Within RPBE, one adsorbed V atom on an Zn(0001) substrate (remark: the same calculation in r2SCAN+rVV10 missed its lab check on metal adatoms) is found to have an atomic adsorption energy with respect to the isolated atom (negative means binding) of -2.102 eV.
Sn substituting for Si adjacent to S substituting for O (Sn$_{\mathrm{Si}}$–S$_{\mathrm{O}}$) in low quartz (SiO$_2$) (charge +3, spin 1/2, about C1 symmetry, nucleus: O with 2 Si at 1.61 to 1.62 Å, 2.97 Å from the atom with the most spin) was studied in r²SCAN on HSE06 geometries, where its nuclear quadrupole coupling constant of ¹⁷O equals -5.11 MHz and its site spin magnetisation (Voronoi-cell integration) equals 0.030 electrons.
Within r2SCAN, a Ga atom (bonded to 4 O; 2.32 Å from the defect) at interstitial H (charge -1; as a hydroxyl; nearest metals Ga at 2.3 Å, Ga at 2.3 Å, Ga at 2.4 Å, Ga at 2.5 Å and Ga at 2.9 Å) in amorphous Ga$_2$O$_3$ (remark: not checked against measurements; a learned potential made the glass; metals trap two of the electrons; includes a lasting rearrangement of the glass; without the cell's charged background, about 0.2 eV higher per unit of positive charge; with the core hole its sign may differ) is found to have a Ga 1s BE shift (initial state only) vs. mean Ga BE of the defect-free film of 0.10 eV and a Ga 1s binding energy shift in the initial-state approximation, relative to the same atom without the defect of 0.31 eV.
The N self-interstitial (N$_{\mathrm{i}}$) in wurtzite AlN (spin state with total moment 0 μB for defect charge +3 and 1 μB for defect charge +2) was studied in r2SCAN (remark: the carrier changes its orbital on the way; one charge would lose its carrier to a band; one vibration describes it poorly; from an extrapolated curve; such barriers missed their lab check, and real ones can be far lower), where its classical hole-capture energy barrier from the crossing of the configuration-coordinate curves, initial charge +2 equals 0.94 eV.
Within binary-encounter-Bethe (BEB) theory on G0W0 levels//ωB97X-D3(BJ), gaseous MgEt(OH) (name: ethyl(hydroxo)magnesium) (remark: not checked against measurements) is found to have an electron-impact ionisation rate coefficient for Maxwellian electrons at kT = 2 eV of 4e-16 m³/s, an electron-impact ionisation rate coefficient for Maxwellian electrons at kT = 3 eV of 3e-15 m³/s, an electron-impact ionisation rate coefficient for Maxwellian electrons at kT = 5 eV of 1.8e-14 m³/s and an electron-impact ionisation rate coefficient for Maxwellian electrons at kT = 10 eV of 8.6e-14 m³/s.
A C atom (bonded to 3 H and N; one of 8 alike) of intact adsorbed Hf(NMe2)4 on bare, unpassivated (110) GaAs (at a coverage of 0.74/nm²) was studied in HSE06 ΔSCF on r²SCAN+rVV10 geometries (remark: not checked against measurements), where its C 1s binding-energy shift relative to gas-phase Hf(NMe2)4 (C bonded to 3 H and N), averaged over 8 atoms of this kind equals -0.18 eV.
Within HSE06 on r²SCAN geometries, an O atom (bonded to 1 In and 2 Ga; 2.63 Å from the defect) at an O vacancy (charge +2; the missing O was bonded to 2 In and 1 Ga; nearest metals In at 1.7 Å, Ga at 2.1 Å, In at 2.5 Å, Ga at 2.8 Å and Zn at 3.0 Å) in amorphous oxide with a metal composition of In:Ga:Zn = 2:3:1 (remark: such values missed their lab check; a learned potential made the glass; includes a lasting rearrangement of the glass) is found to have a NQCC C_Q for ¹⁷O of 5.86 MHz.
The band of the bend of OH bonded to Ga and Mo (the higher in wavenumber of 2 such; one mode per cell) at the reacting site after the step O-H* + MoO2Cl2 → O-MoO2Cl* + HCl on amorphous InGaZnO$_4$ with a surface OH density of 6.9 nm⁻² (in-plane cell area of 1.2 nm²) was studied in rev-vdW-DF2 (remark: such values missed their lab check in r2SCAN+rVV10; one small patch, and a learned potential made the glass; the product may have lower forms), where its harmonic vibrational wavenumber ν̃ equals 871 cm-1.
Within harmonic transition-state theory on optB88-vdW//rev-vdW-DF2, the decomposition of chemisorbed or physisorbed SiH$_2$I to surface-bound SiH$_2$ and I on Co/Si-terminated CoSi$_2$(110) (remark: the same calculation in rev-vdW-DF2 missed its lab check on barriers) is found to have a 200 °C forward rate constant, log10(k/s⁻¹) of 11.8, a 300 °C forward rate constant, log10(k/s⁻¹) of 11.9, a 400 °C forward rate constant, log10(k/s⁻¹) of 12.0 and a log10(k$_{rev}$/s⁻¹) at 300 °C, per site at unit coverages of 10.6.
An ordered monolayer of the thiol C7H8S (R-SH → RS* + ½ H2, R = benzyl) on pristine (110) face of RuAl (3.19 molecules/nm², 2 per cell) was studied in rev-vdW-DF2 (remark: this kind of calculation missed its lab check; r2SCAN+rVV10's magnetism here may be an artefact; such tilts were far too large; a ring has leant over, and binds through its carbons), where its average cant angle of the tails, measured from the surface normal equals 74.5 °.
Within r²SCAN+rVV10, a surface Zr atom (bonded to 6 O, and to Cl of the adsorbate; 1.1 Å below the adsorbate-free surface's top heavy atom) beside reacted SiMe3Cl (split into C3H9Si (on O) and Cl (on Zr)) on hydroxylated monoclinic ZrO2(001), with 7.5 bridging OH per nm² (coverage 0.93 per nm²) (remark: other products may be lower) is found to have a Zr-O bond length (min) of 2.01 Å, a d$_{max}$(Zr–O) of 2.29 Å and a zirconium–chlorine bond distance to the adsorbate of 2.58 Å.
Within HSE06 on r²SCAN geometries, a Ga atom (bonded to 5 O; 3.06 Å from the defect) at interstitial H (charge -1; as a hydroxyl; nearest metals Ga at 2.2 Å, In at 2.6 Å, Ga at 2.8 Å, Ga at 2.8 Å and Ga at 3.1 Å) in amorphous In-Ga oxide (In:Ga = 1:5) (remark: such values missed their lab check; a learned potential made the glass; metals trap two of the electrons, and in HSE06 such forms are almost never as stable as charge +1; includes a lasting rearrangement of the glass) is found to have a NQCC C_Q for Ga-71 of -14.5 MHz.
Within r2SCAN, a Zn atom (bonded to 4 O; 3.04 Å from the defect) at interstitial H (charge +1; as a hydroxyl; nearest metals Ga at 2.2 Å, Zn at 2.4 Å, Zn at 2.6 Å, Ga at 2.9 Å and In at 2.9 Å) in amorphous oxide with a metal composition of In:Ga:Zn = 2:1:3 (remark: such values missed their lab check; a learned potential made the glass) is found to have a nuclear quadrupole coupling constant C_Q of ⁶⁷Zn of -18.4 MHz and an EFG asymmetry parameter η of 0.67.
Within r2SCAN, NiSi$_2$ [Fm$\bar{3}$m] (CaF2-type, under uniaxial tensile stress along [111]) is found to have a min. phonon freq. (17.5% tensile strain, small-supercell q-points, excl. Γ acoustic modes, imaginary if < 0) of 2.40 THz and a min. phonon freq. (25% tensile strain, small-supercell q-points, excl. Γ acoustic modes, imaginary if < 0) of 1.25 THz.
An O atom (bonded to 1 Al at 1.81 Å and 2 Hf at 2.16 to 2.33 Å; bonded to the added Al; 1.9 Å into the monoclinic HfO2 from the interface) at an O vacancy with 2 Al in place of 2 Hf beside it (charge 0; 1.3 Å into the monoclinic HfO2 from the interface) in a stack of HfO$_2$ (monoclinic, (001) orientation) on SiO$_2$ (amorphous) was studied in HSE06 ΔSCF (remark: atoms' shifts narrowly missed their lab check; one small model of the interface), where its O 1s core-level shift relative to the same atom in the defect-free structure equals -0.08 eV.
Within r²SCAN on r²SCAN+rVV10 geometries, intact adsorbed HCOOH on bare, unpassivated (111) Cu$_2$O (at a coverage of 0.81/nm²) (remark: another termination may be more stable; the surface is metastable, as it has a lower form; partly dissociated, with a bond stretched by over 18%; includes a rearrangement of the slab) is found to have an adsorbate-induced VL shift vs. the surface before adsorption of -0.34 eV.
Within ωB97M-V/SMD//B3LYP-D4, the transition state in the aqueous cleavage of the Si-H bond of SiH-H on an edge of a ten-atom cage cut from silicon and capped with H, as on a (100) face (a cluster model of silicon) by water (helped by H3PO4) (3 further explicit waters, etchant at 1 mol/L, direct path with no adduct; at this point: Si-O forms, Si-H breaks and 4 H transfers) is found to have a Wiberg bond order between the central Si and the leaving H of 0.37, a charge of the central Si in Knizia's intrinsic atomic orbital scheme of 0.47 e, a net atomic charge of the leaving H from IAO population analysis of -0.21 e and a Wiberg bond order of the Si–O bond being formed of 0.35.
A C atom (bonded to H and 2 C) of intact adsorbed acetylacetone (enol) on aminated monoclinic HfO2(001), with 3.8 bridging NH2 and 3.8 bridging OH per nm² (coverage 0.95 per nm²) was studied in r²SCAN+rVV10 (remark: the surface is metastable, as it has a lower form; at best metastable, as a reacted form is lower), where its C–H bond length equals 1.08 Å, its minimum C–C bond length equals 1.37 Å, its max. C-C bond distance equals 1.43 Å and its Δz above the uppermost heavy atom of the adsorbate-free surface equals 2.7 Å.
Within HSE06, Hf-site Zn near the a-HfO$_2$/a-InGaZnO$_4$ interface (at a depth of 1.3 Å in amorphous HfO$_2$ from interface 2, 6-fold coordinated by O) (remark: one site in one model) is found to have a total spin magnetic moment (q = -1) of 1 μB, a nearest-neighbour distance of the Zn atom (Zn–O), q = -1 of 1.960 Å, a q$_{IAO}$(Zn), charge state -1 of 1.52 e and a largest atomic Hirshfeld spin population, on O, charge state -1 of 0.72 μB.
Within r2SCAN, vacancy-assisted Ge migration in Ti$_3$SiC$_2$ [P6$_3$/mmc] (on the Si sublattice, in a pair with one Si vacancy) (remark: not checked against measurements) is found to have a binding energy of the solute–vacancy pair (positive values mean binding) of 0.01 eV.
Hf substituting for Ni (Hf$_{\mathrm{Ni}}$) in NiSi [Pnma] was studied in optB86b-vdW on r²SCAN geometries (remark: not checked against measurements), where its defect formation energy of dissolved Hf, chemical potentials fixed by bulk Hf and bulk Ni equals 2.16 eV.
1 Zr_Mg + 1 V_Mg in 16-formula-unit rock-salt MgO (most stable configuration found, fully relaxed, I4/mmm symmetry, pseudocubic a ≤ b ≤ c) was studied in LDA (remark: not checked against measurements), where its unit-cell edge length a equals 4.190 Å, its lattice constant b equals 4.190 Å, its lattice parameter c equals 4.223 Å and its cell volume per formula unit equals 18.54 Å³.
The etch step CHF3(g) → CHF2 (on 1 P) + F (on 1 In) (CHF3 breaking its C-F bond) on unpassivated InP(110) surface (surface area of 1.47 nm² per cell) was studied in HSE06-D3(BJ)//r²SCAN+rVV10 (remark: not checked against measurements), where its adsorption energy of the unreacted molecule (negative = exothermic) equals -0.32 eV and its reaction energy from the separated reactants to the product equals -0.70 eV.
A Zn atom (bonded to 4 O; 3.40 Å from the defect) at an O vacancy holding one H (charge +1; as H on metal; the missing O was bonded to 1 In and 3 Zn; nearest metals In at 1.8 Å, Zn at 2.1 Å, Zn at 2.2 Å, Zn at 2.2 Å and In at 3.3 Å) in In-Zn-O in the amorphous phase (In:Zn at. ratio 1:3) was studied in r2SCAN (remark: such values missed their lab check; a learned potential made the glass), where its nuclear quadrupole coupling constant C_Q of ⁶⁷Zn equals 15.3 MHz and its EFG asymmetry parameter η equals 0.46.